First-principles data

Within HISS, oxygen vacancy near the a-Al2O3/a-In3GaZn2O8 interface (1.4 Å into the amorphous Al2O3 from interface 2, at a site bonded to 3 Al) (remark: one site in one model; a metastable level in HSE06; includes a wider rearrangement of the stack; not converged with the cell's size; the same calculation in HSE06 missed its lab check) is found to have a trap energy ET − EV for the +1/0 transition, with respect to the a-In3GaZn2O8 valence band of 2.73 eV. interstitial oxygen near the interface between amorphous HfO2 and the underlying amorphous In3GaZn2O8 (5.9 Å into the amorphous HfO2 from interface 1, bonded to 2 Hf + 1 O at charge +2, bonded to 3 Hf at charge -2) was studied in r2SCAN meta-GGA (remark: one site in one model; a metastable level in HSE06; the glass itself may hold the carrier; the same calculation in HSE06 missed its lab check), where its trap energy ET − EV for the 0/-1 transition, with respect to the a-In3GaZn2O8 valence band equals 0.70 eV.